Simulation summary

HSE06 gives the (10-10) surface of LaIr2PdAl4 in R-3m (6.1 Å film) a theoretical energy band gap of 0.0 eV.
PBEsol gives cubic Ba₂LuWO₆ in Fm-3m, No. 225 a theoretical energy band gap of 0.0 eV.
SCAN+rVV10 gives tetragonal Mg₃VRh₄ in P4/mmm, No. 123 a theoretical energy band gap of 0.0 eV.
r2SCAN gives Cd2HgSSe2 in Cmc21 a theoretical energy band gap of 0.7 eV.